First-principles data

We ran PBEsol on Rh on Mo's site at the 1/2⟨111⟩ 71° mixed dislocation in Mo (Im-3m) (Burgers vector 1/2⟨111⟩, line along ⟨111⟩, glide plane (110), one defect per 8.1 Å of line) and found that its Rh nearest-neighbour distance at the dislocation core is 2.48 Å, its Löwdin charge on Rh at the dislocation core is 0.17 e, its distance from the dislocation core center to the most stable site is 1.3 Å and its excess Voronoi cell volume at its preferred segregation site in the solute-free core is -3.4 %.

We ran RPBE//rev-vdW-DF2 on the reaction cyclo[CH(SiCl3)CHCHCHCH]* → cyclo[CH(SiCl2)CHCHCHCH]* + Cl* on Si-terminated C49-TiSi2(021) (axes a < c < b) (remark: DFT didn't follow the whole path; the reactant is unbound in this method, so this means little) and found that its intrinsic activation energy of the surface step, from the adsorbed reactant is 1.30 eV.

When atomic S adsorbed on amorphous SiO2 with 4.1 OH per nm² (coverage 0.69 per nm²) is calculated with r2SCAN+rVV10 (remark: one small patch, and a learned potential made the glass; the surface is metastable, as it has a lower form; a bond of the surface opens), the shortest bond length between an S atom of the adsorbate and an Si atom of the surface is 2.15 Å and the shortest bond length between an S atom of the adsorbate and an O atom of the surface is 1.69 Å.

We ran r²SCAN on Si on Hf's site next to a vacancy of O in HfZrO4 (Pc) (polar orthorhombic phase, Hf and Zr in alternate (001) planes, charge +2, on the O site with 2 Hf at 2.04 to 2.14 Å and 1 Zr at 2.17 Å, atom: Si with 4 O at 1.66 to 1.70 Å, part of the defect) and found that its ground-state Bader charge of Si is 3.17 e.

When the reaction HfCp(NMe2)3 → Hf(C5H5)(NMe2)2* + NMe2* (HfCp(NMe2)3 = (cyclopentadienyl)tris(dimethylamido)hafnium) at a full inhibitor layer of pyridine (bound by pyridine → pyridine*; 2.5 per nm²) on bare Ru(0001) (1.57 nm² cell, gas at 10 Pa) is calculated with transition-state theory on r2SCAN+rVV10 (remark: not checked against measurements; the inhibitors move aside, over an unknown barrier; with estimated vibrations), the log10 of the forward prefactor in s⁻¹ at 250 °C, with the adsorbed state as the initial state is 8.4 and the log10(k/s⁻¹) from the adsorbed state at 250 °C is -7.8.

We ran rev-vdW-DF2//r2SCAN+rVV10 on the reaction MoCp2H2 → MoH(C5H5)2* + H* (MoCp2H2 = bis(cyclopentadienyl)dihydridomolybdenum) on bare Co(0001) (0.84 nm² cell) (remark: r2SCAN+rVV10 missed its lab check on barriers) and found that its TS energy relative to separated reactants is -1.71 eV.

When AlI3 on hydroxylated α-Al2O3(0001) with 15.3 bridging OH per nm² (coverage 0.73 per nm², intact) is calculated with HSE06-D3//r2SCAN+rVV10 (remark: not checked against measurements; counts from the monomer, though the vapour can be largely dimers), the E_ad (negative values indicate attraction to the surface) is -3.44 eV.

We ran HSE06 on r2SCAN geometries on an O atom (bonded to 3 Zn; 2.98 Å from the defect) at an O vacancy (charge 0; the missing O was bonded to 4 Zn; nearest metals Zn at 1.5 Å, Zn at 1.9 Å, Zn at 2.2 Å, Zn at 2.3 Å and Zn at 3.3 Å) in amorphous InZnO_x (In/Zn = 1/3) (remark: such values missed their lab check; a learned potential made the glass; includes a lasting rearrangement of the glass) and found that its NQCC C_Q for ¹⁷O is -3.85 MHz.

When the reaction Si2H5* + H* → SiH2* + SiH4(g) (elimination from an adsorbed fragment; the group's SiH3 leaves with the other site's H) at two neighbouring atoms of a step's edge (Si-Si2H5 and Si-H) on 2×1-reconstructed Si(001) with unrebonded SB steps, otherwise H-terminated (4.73 nm² cell) is calculated with RPBE//r2SCAN+rVV10 (remark: not checked against measurements; includes a rearrangement after desorption), the desorption energy of the gaseous product is -1.61 eV.

When the reaction HCOOH → CHO2* + H* (by C-H scission) on clean tungsten (110) surface (1.13 nm² cell) is calculated with r2SCAN+rVV10 (remark: not checked against measurements), the reaction energy before product desorption, relative to the separated reactants is -2.57 eV.

We ran a collision-limit estimate on r2SCAN-D4//PBE0-D3(BJ) on the gas-phase reaction IrCp(CO)(PH3) → IrCp(PH3) + CO (remark: not checked against measurements; a species has a lower, rearranged form) and found that its upper bound on log10(k∞/s⁻¹) at 200 °C is -15.7, its upper bound on log10(k∞/s⁻¹) at 300 °C is -9.7 and its upper bound on log10(k∞/s⁻¹) at 400 °C is -5.6.

We ran r2SCAN+rVV10 on EtOH adsorbed on β-Si3N4(0001) with 6.0 NH2 and 6.0 NH per nm² (coverage 0.67 per nm², intact) and found that its total Bader charge summed over the adsorbate atoms, net of nuclear charge is -0.04 e and its adsorption-induced vacuum level shift is 0.17 eV.

When substitutional yttrium (Y_Ge) in diamond-cubic germanium (net spin 0 μB at charge +1 and 1 μB at charge 0) is calculated with DD-r2SCAN (remark: it has rearranged away from the named sites; one charge is never the lowest (negative U); such values missed their lab check), the structural relaxation energy of the q = +1 state from the atomic positions of the q = 0 state is 0.02 eV, the S_HR in charge state +1, from the geometry of charge state 0 is 1.4, the ħω_eff, charge state q = +1, along the +1/0 configuration coordinate is 15 meV, the structural relaxation energy of the q = 0 state from the atomic positions of the q = +1 state is 0.03 eV, the S_HR in charge state 0, from the geometry of charge state +1 is 2.3 and the ħω_eff, charge state q = 0, along the +1/0 configuration coordinate is 15 meV.

When SnO2 (P42/mnm) at a substitutional Si doping level of 5.7×10²⁰/cm³ (2.08% of Sn positions) (periodic array of neutral dopants, at the undoped r2SCAN lattice, no spin-orbit coupling) is calculated with TASK on r2SCAN geometries (remark: not checked against measurements), the energy shift upon doping of the lowest component of the split valence band maximum is -0.146 eV, the VBM spectral weight (lowest split component) is 21 %, the shift caused by doping in the second lowest of the levels split from the top of the valence band is 0.107 eV and the spectral weight w of the second-lowest-lying state split from the VB edge is 77 %.

When adsorbed CH3C(N)NCO on Cu(111) is calculated with rev-vdW-DF2, the q_Bader(ads) is -0.52 e, the work-function difference between the surface with and without the adsorbate, one adsorbate per 0.9 nm² is -0.61 eV and the harmonic ν_max of the adsorbate is 3039 cm^-1.

We ran r2SCAN on HSE06 geometries on a defect pair of a chlorine substitutional on carbon and a missing carbon atom (Cl_C–V_C) in 4H-silicon carbide (P6_3mc) (4H polytype, charge +2, spin 1/2, on the quasi-cubic site of C and the quasi-cubic site of C, about C1 symmetry, nucleus: Si with 2 C at 2.01 to 2.04 Å and 3 Si at 2.30 to 2.65 Å, 2.65 Å from the atom with the most spin) and found that its Voronoi spin population of the atom is 0.104 electrons.